Formula  Symmetry  Theory  Remark  Highest phonon wavenumber at q = 0 (without LO–TO splitting) [cm-1]
Be(N₃)Cl  Pmma  r2SCAN+rVV10  without LO-TO splitting  2442
LuTeCl  P2₁/m  DFT-PBE  without LO-TO splitting  199